Formula	Space group	Case	Method	Remark	Result
SiC	P63mc	P on C's site at the C core of the basal 90° Shockley partial, 4H polytype, Burgers vector 1/3⟨1-100⟩, line along ⟨11-20⟩, glide plane (0001), core structure: glide set, with the double-period reconstruction, one defect per 12.3 Å of line	HSE06 on r²SCAN geometries	the same calculation in r2SCAN missed its lab check in Si	Eb to the dislocation (Eb > 0 attractive), EF − E_VBM = 0.49 eV 1.79 eV; Eb to the dislocation (Eb > 0 attractive), EF − E_VBM = 2.91 eV 2.28 eV
Si	Fd-3m	Cr on Si's site at the Frank partial of interstitial type, Burgers vector 1/3⟨111⟩, line along ⟨110⟩, fault plane (111), core structure: 5/7 ring, with every atom fourfold, one defect per 15.4 Å of line	r2SCAN	this method missed its lab check	segregation energy to the dislocation for charge state 0, sign chosen so that positive means attraction 1.45 eV; segregation energy to the dislocation for charge state -1, sign chosen so that positive means attraction 1.76 eV